Computed values

In the lab, CuGaSe2 (phase not stated) shows a band gap of 1.65 eV (300 K, slightly Cu-poor, about 23% Cu). With HSE06, we obtain for CuAu-ordered CuGaSe2 a calculated electronic band gap of 0.9 eV.
With r2SCAN, we obtain for Ca2Mn3Si5N10 (No. 1) a V/N of 11 Å³ per atom.
Calculations on Mg3NiN (No. 221) with r2SCAN yield a V/N of 14 Å³ per atom.
With r²SCAN+U+rVV10, we obtain for CrOCl (No. 59) (remark: the magnetic order is undecided) a maximum local moment m_max of 2.46 μ_B, a magnetisation μ_0M of 0.74 T and a magnetic energy difference ΔE = E_other − E_FM (lowest-energy other order) of 0.0 meV per magnetic atom.
Calculations on Sr3P2N3 (No. 64) with a fit to the RPA's screening (on r²SCAN's bands) yield a screening wave vector of 1.27 Å⁻¹.
Calculations on iodide of Millon's base (Hg2NI) with HSE06 yield a calculated smallest direct gap of 1.82 eV.
With HSE06, we obtain for CaMnN2 (R-3m) a calculated smallest direct gap of 2.59 eV and a ρ_calc of 4.74 g cm⁻³.
With r²SCAN+U, we obtain for CoMnFeO4 (Imma) a calculated smallest direct gap of 1.05 eV.
With PBE, we obtain for SrMnBi2 (I4/mmm) a total magnetic moment per atom of 0.0 Bohr magnetons per atom.
Calculations on orthorhombic Li2Te2O5 with HSE06 yield a calculated smallest direct gap of 4.23 eV.
Calculations on Ag2NiO2 (No. 164) with r2SCAN yield a maximum local moment m_max of 1.55 μ_B, a magnetisation μ_0M of 0.03 T and a magnitude of the spin polarization at the Fermi level of 35 %.
Calculations on IrPSe (P213) with HSE06+D3 yield a V/N of 16 Å³ per atom.